Computed values

When V₂FeB₆ [P6/mmm] is calculated with DFT-PBE, the magnetic moment per atom is 0.0 Bohr magnetons per atom.

When Ba₂Ni₃Sb₄ [C2/c] is calculated with DFT-PBE, the magnetic moment per atom is 0.0 Bohr magnetons per atom.

When SmRu3B2 [P6/mmm] is calculated with DFT-PBE (remark: 4f moments left out), the magnetic moment per atom is 0.0 Bohr magnetons per atom.

When HfIr [P4/mmm] is calculated with DFT (r2SCAN), the formation enthalpy is -1.0 eV atom⁻¹. In experiments on HfIr (phase not stated), the formation enthalpy is -196.1 kJ/mol (crystal structure not reported).